When a sheet of HfSnPtSe6 (Cm) (1 layer) is calculated with r2SCAN+D3(BJ)-ATM, the formation energy is -0.72 eV/atom.
When Ba4Mo2SO7 (C2/m) is calculated with HSE06 hybrid DFT (remark: doubtful: it includes the strain energy of another functional's geometry), the formation energy is -2.18 eV/atom.
When NbWS3Se (P3m1) is calculated with BEEF-vdW, the formation energy is -0.87 eV/atom.
We ran HSE06 hybrid DFT on GaHf4GeC2 (P-6m2) (remark: doubtful: it includes the strain energy of another functional's geometry) and found that its formation energy is -0.88 eV/atom.
When Tl3Fr2I5 (C2/m) is calculated with r2SCAN meta-GGA, the formation energy is -1.24 eV/atom.
We ran MACE-MPA-0 (machine-learned potential) on CaCdNb4O12 (C2/m) and found that its formation energy is -2.66 eV/atom.
We ran HSE06 hybrid DFT on GaB2P3 (Imm2) and found that its formation energy is -0.34 eV/atom.
When diyttrium triselenide (Y2Se3) (R-3c) is calculated with MS0 (remark: doubtful: it includes the strain energy of another functional's geometry), the formation energy is -2.05 eV/atom.
We ran vdW-DF2 on Ag4Bi3SbO4S4 (I4mm) (remark: doubtful: it includes the strain energy of another functional's geometry) and found that its formation energy is -0.58 eV/atom.
When Bi2AuCuTe6 (Cm) is calculated with PET-OMAD-S+D3(BJ) (machine-learned potential), the formation energy is 0.04 eV/atom.
When TaZrHfTe6 (Cm) is calculated with r2SCAN+D3(BJ), the formation energy is -0.79 eV/atom.
When CrAsTe (Pca21) is calculated with HSE06 hybrid DFT, the formation energy is -0.39 eV/atom.